crystal & space group & system & method & remark & ¹³⁹La A-tensor principal component (smallest in magnitude) [MHz] & intermediate-magnitude principal value of the HFC tensor A(¹³⁹La) [MHz] & largest-magnitude principal value of the ¹³⁹La hyperfine tensor [MHz] \\
\hline
hexagonal La2O3 & P-3m1 & F on O's site next to Ge on La's site, charge -1, spin 1/2, on the O site with 4 La at a mean 2.39 Å, about C1 symmetry, nucleus: La with 7 O at 2.35 to 2.81 Å, 3.9 Å from the atom with the most spin & HSE06 hybrid DFT & this charge is never the stable one; the isotropic part lacks core polarization & 13.7 & 14.1 & 19.6 \\